Calculated properties

crystal & space group & system & theory & D(E) averaged from about 0.2 eV below to about 0.2 eV above E$_F$ [states/eV per atom] \\
\hline
ZrAuSn & #187 & - & WC & 0.555 \\
Pd$_5$Cu & #123 & - & SCAN & 1.630 \\
WSi$_8$ & #139 & at the lattice parameters of WAl$_8$ & HSEsol & 0.311 \\
Pd$_7$Au$_2$ & #162 & - & vdW-DF-cx & 1.578 \\
Ta$_2$W$_2$Ru & #139 & - & r2SCAN+rVV10 & 0.677 \\
Al2O & I41/amd & - & LDA & 0.046 \\
V$_4$Mo$_3$Ru$_2$ & #164 & - & LDA & 0.735 \\
Ba$_2$TiTaO$_6$ & #225 & - & PBEsol & 0.208 \\